DFT results

rhombohedral ordered Ga0.5Al0.5P0.25Sb0.75 [R3m, no. 160] / PET-MAD-S 1.6 (machine-learned potential) / bulk modulus: 54 GPa